Crystal; System; Functional; Remark; Core-level O 1s binding energy (from the vacuum level of the adsorbate-free surface, calibrated to one measured line) [eV]; Core-level O 1s binding-energy shift (relative to the substrate's own line) [eV]
hydroxylated monoclinic HfO2(-111), with 2.3 terminal OH and 2.3 bridging OH per nm²; "surface O atom (bonded to 2 Hf, and to W of the adsorbate; 0.6 Å below the adsorbate-free surface's top heavy atom) beside intact adsorbed WCl6, coverage 0.76 per nm²"; PBEsol ΔSCF on r2SCAN+rVV10 geometries; "its lab check passed, but had no case like this; at best metastable, as a reacted form is lower; a bond of the surface opens"; 536.55; 1.21
a-SiO2 with OH coverage of 4.1 nm⁻²; "surface O atom (bonded to Si, and to W of the adsorbate; 0.5 Å below the adsorbate-free surface's top heavy atom; one of 2 alike) beside the adsorbed product of the step O-H* + O-WCl5* → (O)2WCl4* + HCl (earlier: WCl6 binds at O-H and loses Cl as HCl), surface concentration Γ = 0.69 nm⁻²"; HSE06 ΔSCF on r2SCAN+rVV10 geometries; "its lab check passed, but had no case like this; one small patch, and a learned potential made the glass; the surface is metastable, as it has a lower form; the product may have lower forms"; 537.72; -0.45
hydroxyl-covered α-Al2O3(1-102) bearing 4.1 bridging and 4.1 terminal OH per nm²; "O atom (bonded to C, and to Al of the surface; accepting an H bond from O) of intact adsorbed acetic acid, surface concentration Γ = 0.82 nm⁻²"; PBEsol ΔSCF on r2SCAN+rVV10 geometries; a bond of the surface opens; 536.50; 0.63